DFT results

According to PBEsol, the (321) surface of ScTi3Zn4 [Im-3m] has a surface energy of 2.0 J/m².
At the r²SCAN level, NaCl-type TmS shows a spin polarisation of the current, negative for the minority spin of 0.00 %, a lowest plasma frequency of any direction of 7.33 eV, a highest plasma frequency of any direction of 7.33 eV, a resistivity times mean free path of 9.5 10⁻¹⁶ Ω m², a resistivity times mean free path, along the best axis of 9.5 10⁻¹⁶ Ω m² and a resistivity times mean free path, along the worst axis of 9.5 10⁻¹⁶ Ω m².
According to r²SCAN, MgHgCd₂S₄ [I4̄2m, no. 121] has a formation energy of -0.9 eV per atom.
According to r2SCAN+U, KScMo₃O₈(101̄3) [P6₃mc, no. 186] (remark: may be polar) has a surface energy of 0.7 J/m².
At the HSE06 level, HgGa₂O₄ [Pnma, no. 62] shows a calculated band gap of 3.0 eV.
According to r²SCAN, the (110) surface of CuAl2-type Ta2Ni [I4/mcm] (no spin) has a surface energy of 3.0 J/m².
At the r²SCAN level, the (221) surface of TiZn2In [P4/mmm] shows a surface energy of 1.5 J/m².
At the r2SCAN+U level, Li5CuO3 [P3m1] shows a net magnetic moment of 0.0 μB per atom.
According to HSEsol, wurtzite BeTe [P6₃mc, no. 186] has a formation energy of -0.5 eV per atom.
According to linear response in PBEsol, rock-salt TiN [Fm3̄m, no. 225] has an electron-phonon coupling λ of 0.66.
At the Boltzmann equation in PET-OMat, on a structure that the potential relaxed and DFT didn't level, TlCoPO4 [P21] (temperature: 300) shows a mean width of the phonons, as a share of their frequency, at 300 K by the Boltzmann equation in a learned potential of 8.83 %.
At the r²SCAN level, Na₂MgSn [P6₃/mmc, no. 194] shows a shear modulus of 21 GPa and a Young's modulus of 50 GPa.